First-principles data

[r2SCAN] TaSi₂ in P6₂22, No. 180, V_Si–P complex, P coordination: 5 Ta + 7 Si (remark: not checked against measurements): binding energy Eb between the vacancy and the P interstitial (zero-point vibrations omitted, positive if binding is favourable) = 6.00 eV, Eb of interstitial P to the vacancy (with ZPE, Eb > 0 for attraction) = 6.02 eV